Simulation summary

Calculations on a Ta atom (bonded to 5 Cl, and to Si of the surface) of intact adsorbed TaCl5 on bare Si(100), with buckled dimers (p(2×2)) (coverage 0.85 per nm²) with r²SCAN ΔSCF on r²SCAN+rVV10 geometries (remark: not checked against measurements; partly dissociated, with a bond stretched by over 18%; at best metastable, as a reacted form is lower; less sure for a transition metal in a compound) yield an initial-state part of the Ta 4f7/2 shift (relative to Ta bonded to 5 Cl in gaseous TaCl5) of -0.11 eV.